First-principles data

formula  space group  method  remark  result
K2BaW2O8  R-3m  optB86b-vdW  doubtful: it includes the strain energy of another functional's geometry  formation energy -2.57 eV/atom
Mg-Ir-Ru-In compound Mg₃Ir₂RuIn₃  P6̄2m  r²SCAN  -  formation energy -0.15 eV/atom
K₂NiBr₅ (potassium nickel bromide)  I4mm  HSE06  -  theoretical band gap 0.93 eV
BaMg₅P₄ (barium magnesium phosphide)  P3̄m1  DD-r2SCANH  -  theoretical band gap 1.78 eV